Calculated properties

| crystal | symmetry | system | method | remark | surface energy per unit area [J/m2] |
|---|---|---|---|---|---|
| Ba3SiO | Pnma | (121) surface | r²SCAN+rVV10 | perhaps lowered by a distortion | 0.60 |
| orthorhombic Nd2BaS4 | Pnma | (100) surface | r²SCAN+rVV10 | perhaps lowered by a distortion | 0.73 |